Simulation summary

amorphous InGaZnO4 of low density (4.75 g/cm³), O atom (bonded to 2 In and 1 Ga at 1.84 to 2.41 Å), defect-free, quenched sample 2 by LAK on r2SCAN geometries (remark: such values missed their lab check; a learned potential made the glass) -> quadrupole coupling C_Q of ¹⁷O -4.43 MHz